First-principles data

Q: What does r2SCAN-D4//PBE0-D3(BJ) give for the gas-phase reaction Sn(allyl)2 → Sn(allyl) + allyl (remark: not checked against measurements)?
A: The bond dissociation enthalpy, ΔH_298 is 156.2 kJ mol⁻¹.

Q: What does ωB97M(2)//PBE0-D3(BJ) give for the gas-phase reaction Mg(dmae)2 → Mg(dmae) + dmae (dmae: 2-dimethylaminoethoxo) (remark: not checked against measurements)?
A: The bond dissociation enthalpy, ΔH_298 is 482.6 kJ mol⁻¹.

Q: What does CCSD(T)//PBE0-D3(BJ) give for the gas-phase reaction HfF4 → HfF3 + F (remark: not checked against measurements)?
A: The bond dissociation enthalpy, ΔH_298 is 674.3 kJ mol⁻¹.

Task: estimate the CCSD(T)//PBE0-D3(BJ) result for the gas-phase reaction Hf(NMe2)3(SMe) → Hf(NMe2)3 + SMe (remark: not checked against measurements).
Answer: bond dissociation enthalpy, ΔH_298 392.6 kJ mol⁻¹